Calculations on a C atom (in C7H6O; bonded to H, O and C, and to C of the surface) of reacted benzaldehyde (turned into C8H9O (with CH3 from the slab, on Si)) on amorphous SiO2 with surface densities of 2.1 OSi(CH3)3 and 2.1 OH per nm² (surface coverage 0.69 nm⁻²) with r2SCAN ΔSCF on r2SCAN+rVV10 geometries (remark: its lab check passed, but had no case like this; one small patch, and a learned potential made the glass; the surface is metastable, as it has a lower form; other products may be lower) yield a C 1s binding energy (referenced to the vacuum level of the adsorbate-free surface, calibrated to one measured line) of 291.46 eV.